Calculated properties

Calculations on CsCu2S2 (cesium copper sulfide) (space group I4/mmm, tetragonal) (element: Cu) with r2SCAN, harmonic yield a single-axis r.m.s. atomic displacement √⟨u²⟩ of Cu at T = 298 K (r2SCAN meta-GGA) of 0.120 Å.